First-principles data

## VRh3Bi12 (R-3, No. 148)
r²SCAN+rVV10 results
calculated band gap: 0.00 eV

## NaZnAs (P4/nmm, No. 129)
hybrid DFT (HSE06) results
calculated band gap: 1.22 eV